Simulation summary

K$_3$Li$_4$Ba$_4$Zn$_4$GaF$_{24}$ (space group R3m), neutral V$_\text{Zn}$ / r2SCAN / total magnetic moment difference (cell with one vacancy minus perfect cell) 0.00 μB
YMoN2 (space group Pnma), neutral N vacancy / r2SCAN / total magnetic moment difference (cell with one vacancy minus perfect cell) 0.00 μB
Cd$_2$Zn$_3$I$_8$ (space group P2$_1$/m), neutral V$_\text{Cd}$ / r2SCAN+rVV10 / total magnetic moment difference (cell with one vacancy minus perfect cell) 0.00 μB
Hf$_6$RhGa$_2$ (space group P-62m), neutral V$_\text{Ga}$ / r2SCAN / total magnetic moment difference (cell with one vacancy minus perfect cell) 0.00 μB
Y$_3$Ni$_2$RhAs$_3$ (space group Cmcm), neutral V$_\text{Y}$ / r2SCAN / total magnetic moment difference (cell with one vacancy minus perfect cell) 0.00 μB
MgHgTe2 (space group R-3m), neutral Hg vacancy / r2SCAN+rVV10 / total magnetic moment difference (cell with one vacancy minus perfect cell) 0.00 μB
PdSn2 (space group Pm-3m), neutral Pd vacancy / r2SCAN / total magnetic moment difference (cell with one vacancy minus perfect cell) 0.00 μB
Ti2ON2 (space group P1), neutral N vacancy / r2SCAN / total magnetic moment difference (cell with one vacancy minus perfect cell) 0.00 μB
SiO$_2$ (space group Ibam), neutral V$_\text{O}$ / r2SCAN / total magnetic moment difference (cell with one vacancy minus perfect cell) 0.00 μB
Ga2Ir3Se4 (space group P21/c), neutral Ga vacancy / r2SCAN / total magnetic moment difference (cell with one vacancy minus perfect cell) 0.00 μB
Sc2Ti6WN9 (space group R3m), neutral N vacancy / r2SCAN / total magnetic moment difference (cell with one vacancy minus perfect cell) 0.00 μB
CaSnTe$_2$ (space group R-3m), neutral V$_\text{Sn}$ / r2SCAN+rVV10 / total magnetic moment difference (cell with one vacancy minus perfect cell) 0.00 μB
MgAgAs-type HfNiSn, neutral V$_\text{Ni}$ / r2SCAN / total magnetic moment difference (cell with one vacancy minus perfect cell) 0.00 μB
ScAgSi (space group F-43m), neutral Ag vacancy / r2SCAN+rVV10 / total magnetic moment difference (cell with one vacancy minus perfect cell) 0.00 μB
CoRu (space group Pmma), neutral V$_\text{Co}$ / r2SCAN / total magnetic moment difference (cell with one vacancy minus perfect cell) 2.06 μB
TiFeIr$_2$ (space group Fm-3m), neutral V$_\text{Fe}$ / r2SCAN / total magnetic moment difference (cell with one vacancy minus perfect cell) -4.03 μB
Pt$_2$In$_3$ (space group P-3m1), neutral V$_\text{Pt}$ / r2SCAN / total magnetic moment difference (cell with one vacancy minus perfect cell) 0.00 μB
KSr7Ir4Ta4O24 (space group P1), neutral O vacancy / r2SCAN / total magnetic moment difference (cell with one vacancy minus perfect cell) 1.1 μB
CuSc$_3$O$_6$ (space group Ia-3), neutral V$_\text{O}$ / r2SCAN / total magnetic moment difference (cell with one vacancy minus perfect cell) 0.00 μB
LiMg$_2$AlS$_4$ (space group Pmn2$_1$), neutral V$_\text{Mg}$ / r2SCAN / total magnetic moment difference (cell with one vacancy minus perfect cell) 2 μB
Li$_8$Hf$_7$N$_{12}$ (space group C2/m), neutral V$_\text{N}$ / r2SCAN / total magnetic moment difference (cell with one vacancy minus perfect cell) 0.00 μB
Sr$_7$MgBi$_4$I$_4$ (space group Pc), neutral V$_\text{I}$ / r2SCAN+rVV10 / total magnetic moment difference (cell with one vacancy minus perfect cell) 1 μB
Na$_4$YNbO$_6$ (space group C2), neutral V$_\text{Nb}$ / PBEsol / total magnetic moment difference (cell with one vacancy minus perfect cell) 1 μB
Ta3Ru8Al5 (space group I4/mmm), neutral Ta vacancy / r2SCAN / total magnetic moment difference (cell with one vacancy minus perfect cell) 0.00 μB
LuNb$_3$O$_6$ (space group P6$_3$22), neutral V$_\text{Nb}$ / r2SCAN / total magnetic moment difference (cell with one vacancy minus perfect cell) 1 μB
HfTaPd$_6$ (space group P6$_3$/mmc), neutral V$_\text{Pd}$ / r2SCAN / total magnetic moment difference (cell with one vacancy minus perfect cell) 0.00 μB
double perovskite strontium iron molybdenum oxide (space group I4/m), neutral vacancy on the oxygen sublattice (V_O) / r2SCAN / total magnetic moment difference (cell with one vacancy minus perfect cell) -2 μB
NaSr$_4$GaAs$_2$Te$_3$ (space group P2$_1$/c), neutral V$_\text{Te}$ / r2SCAN+rVV10 / total magnetic moment difference (cell with one vacancy minus perfect cell) 0.00 μB
LiScHf$_2$S$_6$ (space group P-31m), neutral V$_\text{S}$ / r2SCAN / total magnetic moment difference (cell with one vacancy minus perfect cell) 1.13 μB
Mg2Cd15Al2Si6O32 (space group P-1), neutral Cd vacancy / r2SCAN / total magnetic moment difference (cell with one vacancy minus perfect cell) 1.88 μB
TlBi$_4$In$_7$S$_{18}$ (space group Pm), neutral V$_\text{S}$ / HSE06+D3 / total magnetic moment difference (cell with one vacancy minus perfect cell) 0.00 μB
LiHf$_2$N$_3$ (space group Immm), neutral V$_\text{N}$ / r2SCAN / total magnetic moment difference (cell with one vacancy minus perfect cell) 0.00 μB